compound	case	functional	remark	result
amorphous oxide with a metal composition of In:Ga:Zn = 1:3:2	O atom (bonded to 2 Ga and 2 Zn; 3.46 Å from the defect) at an O vacancy holding one H (charge +1; as H on metal; the missing O was bonded to 2 In and 1 Ga; nearest metals Ga at 1.8 Å, In at 2.1 Å, In at 2.2 Å, Ga at 3.1 Å and Ga at 3.2 Å)	HSE06 on r²SCAN geometries	such values missed their lab check; a learned potential made the glass	¹⁷O quadrupolar coupling constant C_Q -2.22 MHz
amorphous InGaZnO4 (cooled at 3 K/ps)	O atom (bonded to 1 In, 1 Ga and 1 Zn at 1.88 to 2.11 Å), defect-free, quenched sample 5	HSE06 on r²SCAN geometries	such values missed their lab check; a learned potential made the glass	¹⁷O quadrupolar coupling constant C_Q 3.61 MHz
amorphous oxide of Ga and Zn in the atomic ratio 2:1	O atom (bonded to 1 Ga and 3 Zn at 1.84 to 2.18 Å), quenched structure 1, no defects	r²SCAN with semicore states	such values missed their lab check; a learned potential made the glass	¹⁷O quadrupolar coupling constant C_Q -3.69 MHz
amorphous oxide with a metal composition of In:Ga:Zn = 4:2:3	O atom (bonded to 1 In, 1 Ga and 1 Zn at 1.86 to 2.16 Å), quenched structure 3, no defects	LAK on r²SCAN geometries	such values missed their lab check; a learned potential made the glass	¹⁷O quadrupolar coupling constant C_Q 4.31 MHz
amorphous oxide of In and Zn in the atomic ratio 5:1	O atom (bonded to 3 In and 1 Zn; 3.20 Å from the defect) at interstitial H (charge +1; as a hydroxyl; nearest metals Zn at 2.2 Å, In at 2.5 Å, In at 2.5 Å, Zn at 2.7 Å and In at 2.8 Å)	r²SCAN	such values missed their lab check; a learned potential made the glass	¹⁷O quadrupolar coupling constant C_Q -1.73 MHz; EFG tensor asymmetry 0.68
amorphous oxide of Ga and Zn in the atomic ratio 1:2	O atom (bonded to 2 Ga and 1 Zn at 1.81 to 2.05 Å), quenched structure 1, no defects	HSE06 on r²SCAN geometries	such values missed their lab check; a learned potential made the glass	¹⁷O quadrupolar coupling constant C_Q 3.83 MHz
amorphous oxide of In and Ga in the atomic ratio 1:1	O atom (bonded to 3 In and 1 Ga; 3.26 Å from the defect) at interstitial H (charge -1; as H on metal; nearest metals Ga at 1.6 Å, In at 1.9 Å, Ga at 2.7 Å, In at 2.9 Å and Ga at 3.0 Å)	HSE06 on r²SCAN geometries	such values missed their lab check; a learned potential made the glass; usually not the lowest form at this charge; the sign means little, as η is near 1	¹⁷O quadrupolar coupling constant C_Q -2.59 MHz
amorphous oxide of In and Zn in the atomic ratio 1:2	O atom (bonded to 1 In and 2 Zn at 1.97 to 2.05 Å), quenched structure 2, no defects	LAK on r²SCAN geometries	such values missed their lab check; a learned potential made the glass; the sign means little, as η is near 1	¹⁷O quadrupolar coupling constant C_Q 3.07 MHz
amorphous In2O3 (a-In2O3)	O atom (bonded to 3 In at 2.03 to 2.10 Å), quenched structure 2, no defects	HSE06 on r²SCAN geometries	such values missed their lab check; a learned potential made the glass	¹⁷O quadrupolar coupling constant C_Q 6.28 MHz
amorphous In-Ga-Zn oxide (In:Ga:Zn = 2:1:1)	O atom (bonded to 2 In and 2 Zn at 2.00 to 2.44 Å), defect-free, quenched sample 6	r²SCAN with semicore states	such values missed their lab check; a learned potential made the glass	¹⁷O quadrupolar coupling constant C_Q 3.32 MHz
amorphous oxide of In and Zn in the atomic ratio 1:3	O atom (bonded to 2 In and 2 Zn; 3.25 Å from the defect) at an O vacancy (charge 0; the missing O was bonded to 2 In and 2 Zn; nearest metals Zn at 1.6 Å, In at 2.0 Å, Zn at 2.2 Å, In at 2.6 Å and Zn at 2.7 Å)	HSE06 on r²SCAN geometries	such values missed their lab check; a learned potential made the glass; it may ionize in a larger cell	¹⁷O quadrupolar coupling constant C_Q 3.26 MHz
amorphous In-Zn oxide (In:Zn = 1:5)	O atom (neighbours Zn at 1.98 Å (which has 4 O), Zn at 2.02 Å (4 O), In at 2.18 Å (6 O), In at 2.23 Å (6 O); 3.78 Å from the defect) at an O vacancy holding one H (charge +1; as H on metal; the missing O was bonded to 4 Zn; nearest metals Zn at 1.9 Å, Zn at 2.0 Å, Zn at 2.0 Å, Zn at 2.8 Å and Zn at 3.1 Å)	LAK on r²SCAN geometries	such values missed their lab check; a learned potential made the glass	¹⁷O quadrupolar coupling constant C_Q -2.90 MHz; EFG tensor asymmetry 0.29
amorphous oxide with a metal composition of In:Ga:Zn = 10:1:1	O atom (bonded to 2 In and 2 Zn; 3.40 Å from the defect) at an O vacancy holding two H (charge +2; as one H on metal and a hydroxyl; the missing O was bonded to 2 In, 1 Ga and 1 Zn; nearest metals In at 2.1 Å, Zn at 2.2 Å, In at 2.2 Å, Ga at 2.4 Å and Ga at 3.7 Å)	r²SCAN	such values missed their lab check; a learned potential made the glass	¹⁷O quadrupolar coupling constant C_Q 3.26 MHz; EFG tensor asymmetry 0.69
amorphous In-Ga oxide (In:Ga = 1:5)	O atom (bonded to 3 Ga; 2.44 Å from the defect) at an O vacancy holding one H (charge +1; as H on metal; the missing O was bonded to 3 Ga; nearest metals Ga at 2.0 Å, Ga at 2.2 Å, Ga at 2.7 Å, Ga at 3.0 Å and Ga at 3.3 Å)	LAK on r²SCAN geometries	such values missed their lab check; a learned potential made the glass; includes a lasting rearrangement of the glass	¹⁷O quadrupolar coupling constant C_Q 5.12 MHz
amorphous oxide with a metal composition of In:Ga:Zn = 2:1:3	O atom (bonded to 1 In, 1 Ga and 2 Zn; to 1 Ga and 2 Zn without the defect; 3.71 Å from the defect) at an O vacancy (charge +2; the missing O was bonded to 1 In, 1 Ga and 2 Zn; nearest metals Zn at 1.8 Å, In at 2.1 Å, Zn at 2.5 Å, Ga at 2.7 Å and Zn at 3.1 Å)	HSE06 on r²SCAN geometries	such values missed their lab check; a learned potential made the glass; includes a lasting rearrangement of the glass	¹⁷O quadrupolar coupling constant C_Q -2.15 MHz
amorphous oxide of In and Ga in the atomic ratio 3:1	O atom (bonded to 4 In; 2.63 Å from the defect) at an O vacancy holding one H (charge -1; as H on metal; the missing O was bonded to 3 In and 1 Ga; nearest metals In at 2.0 Å, Ga at 2.1 Å, In at 2.5 Å, In at 3.3 Å and In at 3.6 Å)	LAK on r²SCAN geometries	such values missed their lab check; a learned potential made the glass; it may ionize in a larger cell; metals trap two of the electrons, and in HSE06 such forms are almost never as stable as charge +1; includes a lasting rearrangement of the glass	¹⁷O quadrupolar coupling constant C_Q -2.24 MHz